DFT results

When Zn4La4SiGe3 in C2, No. 5 is calculated with PBEsol, the mean interatomic distance between silicon and its 3 nearest neighbouring atoms is 2.418 angstrom and the mean interatomic distance between germanium and its 3 nearest neighbouring atoms is 2.465 angstrom.
We ran r²SCAN on Ni2Hf3Si2Ge2 in Cm, No. 8 and found that its mean interatomic distance between silicon and its 3 nearest neighbouring atoms is 2.330 angstrom and its mean interatomic distance between germanium and its 3 nearest neighbouring atoms is 2.377 angstrom.
When Si2C3 in Cm, No. 8 is calculated with r²SCAN, the mean interatomic distance between silicon and its 3 nearest neighbouring atoms is 1.880 angstrom.
We ran PBEsol on Cu4Sr4Si3Ge5 in Cm, No. 8 and found that its mean interatomic distance between silicon and its 3 nearest neighbouring atoms is 2.421 angstrom and its mean interatomic distance between germanium and its 3 nearest neighbouring atoms is 2.474 angstrom.
When LaPtSiGe in Amm2 is calculated with r²SCAN, the mean interatomic distance between silicon and its 3 nearest neighbouring atoms is 2.481 angstrom.
We ran r²SCAN on ScZrFeSi2 (scandium zirconium iron silicide) in C2/m, No. 12 and found that its mean interatomic distance between silicon and its 3 nearest neighbouring atoms is 2.386 angstrom.
When Au2Y2SiGe in Cm, No. 8 is calculated with r²SCAN, the mean interatomic distance between silicon and its 3 nearest neighbouring atoms is 2.492 angstrom and the mean interatomic distance between germanium and its 3 nearest neighbouring atoms is 2.584 angstrom.